Computed values

According to DFT-r2SCAN, Mn1 Si1 Y1 (space group P4/nmm, #129) has an rms vibrational amplitude of yttrium along a single axis at T = 298 K of 0.072 Å, an rms vibrational amplitude of manganese along a single axis at T = 298 K of 0.076 Å and an rms vibrational amplitude of silicon along a single axis at T = 298 K of 0.077 Å.

At the DFT-r2SCAN level, Be2 Ge1 N4 Si1 (space group I-4, #82) shows an rms vibrational amplitude of beryllium along a single axis at T = 298 K of 0.066 Å, an rms vibrational amplitude of germanium along a single axis at T = 298 K of 0.048 Å, an rms vibrational amplitude of silicon along a single axis at T = 298 K of 0.049 Å and an rms vibrational amplitude of nitrogen along a single axis at T = 298 K of 0.055 Å.

At the DFT-r2SCAN level, Ag1 In1 S4 Sn1 (space group Imma, #74) shows an rms vibrational amplitude of silver along a single axis at T = 298 K of 0.136 Å, an rms vibrational amplitude of indium along a single axis at T = 298 K of 0.108 Å, an rms vibrational amplitude of tin along a single axis at T = 298 K of 0.098 Å and an rms vibrational amplitude of sulfur along a single axis at T = 298 K of 0.098 Å.

According to DFT-r2SCAN, C2 Mn5 (space group C2/c, #15) has an rms vibrational amplitude of manganese along a single axis at T = 298 K of 0.069 Å and an rms vibrational amplitude of carbon along a single axis at T = 298 K of 0.082 Å.

At the DFT-r2SCAN level, Co1 N3 Sr3 (space group P63/m, #176) shows an rms vibrational amplitude of strontium along a single axis at T = 298 K of 0.088 Å, an rms vibrational amplitude of cobalt along a single axis at T = 298 K of 0.080 Å and an rms vibrational amplitude of nitrogen along a single axis at T = 298 K of 0.093 Å.

At the r²SCAN+rVV10 level, Ca1 Cu1 Te3 Y1 (space group P21/m, #11) shows an rms vibrational amplitude of calcium along a single axis at T = 298 K of 0.121 Å, an rms vibrational amplitude of yttrium along a single axis at T = 298 K of 0.104 Å, an rms vibrational amplitude of copper along a single axis at T = 298 K of 0.148 Å and an rms vibrational amplitude of tellurium along a single axis at T = 298 K of 0.108 Å.

At the r²SCAN+U level, Fe1 Nb1 Ni2 O6 (space group R3, #146) shows an rms vibrational amplitude of nickel along a single axis at T = 298 K of 0.067 Å, an rms vibrational amplitude of iron along a single axis at T = 298 K of 0.066 Å, an rms vibrational amplitude of niobium along a single axis at T = 298 K of 0.059 Å and an rms vibrational amplitude of oxygen along a single axis at T = 298 K of 0.073 Å.

At the DFT-r2SCAN level, delta-Ni2Al3 shows an rms vibrational amplitude of nickel along a single axis at T = 298 K of 0.063 Å and an rms vibrational amplitude of aluminum along a single axis at T = 298 K of 0.073 Å.

At the r²SCAN+U level, double perovskite Sr2CoUO6 shows an rms vibrational amplitude of strontium along a single axis at T = 298 K of 0.089 Å, an rms vibrational amplitude of cobalt along a single axis at T = 298 K of 0.072 Å, an rms vibrational amplitude of uranium along a single axis at T = 298 K of 0.060 Å and an rms vibrational amplitude of oxygen along a single axis at T = 298 K of 0.096 Å.

At the DFT-r2SCAN level, TiRhBi (space group F-43m) shows an rms vibrational amplitude of titanium along a single axis at T = 298 K of 0.077 Å, an rms vibrational amplitude of rhodium along a single axis at T = 298 K of 0.076 Å and an rms vibrational amplitude of bismuth along a single axis at T = 298 K of 0.075 Å.

At the DFT-r2SCAN level, Ca2MgMoO6 (space group P21/c) shows an rms vibrational amplitude of calcium along a single axis at T = 298 K of 0.085 Å, an rms vibrational amplitude of magnesium along a single axis at T = 298 K of 0.069 Å, an rms vibrational amplitude of molybdenum along a single axis at T = 298 K of 0.058 Å and an rms vibrational amplitude of oxygen along a single axis at T = 298 K of 0.081 Å.

According to DFT-r2SCAN, Al1 La1 O8 P2 (space group P-3, #147) has an rms vibrational amplitude of lanthanum along a single axis at T = 298 K of 0.094 Å, an rms vibrational amplitude of aluminum along a single axis at T = 298 K of 0.064 Å, an rms vibrational amplitude of phosphorus along a single axis at T = 298 K of 0.062 Å and an rms vibrational amplitude of oxygen along a single axis at T = 298 K of 0.089 Å.

According to DFT-r2SCAN, L10 CoNi (space group P4/mmm) has an rms vibrational amplitude of cobalt along a single axis at T = 298 K of 0.065 Å and an rms vibrational amplitude of nickel along a single axis at T = 298 K of 0.066 Å.

At the DFT-r2SCAN level, Rh1 Sn1 Ti1 (space group Cm, #8) shows an rms vibrational amplitude of titanium along a single axis at T = 298 K of 0.074 Å, an rms vibrational amplitude of rhodium along a single axis at T = 298 K of 0.070 Å and an rms vibrational amplitude of tin along a single axis at T = 298 K of 0.073 Å.

According to r²SCAN+rVV10, H8 N2 O8 S2 (space group P21/c, #14) has an rms vibrational amplitude of nitrogen along a single axis at T = 298 K of 0.148 Å, an rms vibrational amplitude of hydrogen along a single axis at T = 298 K of 0.244 Å, an rms vibrational amplitude of sulfur along a single axis at T = 298 K of 0.125 Å and an rms vibrational amplitude of oxygen along a single axis at T = 298 K of 0.159 Å.

At the DFT-r2SCAN level, Cu1 S7 Si1 Tb3 (space group P63, #173) shows an rms vibrational amplitude of terbium along a single axis at T = 298 K of 0.084 Å, an rms vibrational amplitude of copper along a single axis at T = 298 K of 0.103 Å, an rms vibrational amplitude of silicon along a single axis at T = 298 K of 0.078 Å and an rms vibrational amplitude of sulfur along a single axis at T = 298 K of 0.085 Å.